Computed values

* N vacancy near the interface, SiO2 on Si3N4, within non-crystalline SiO2, 1.1 Å from interface no. 1: TASK (remark: one site in one model; shallow levels aren't counted; the defect moves or rebonds away from this site; probably a metastable form) stable charge state at the VBM of amorphous Si3N4 1 e, equilibrium charge state at E_F = E_C in a-Si3N4 -1 e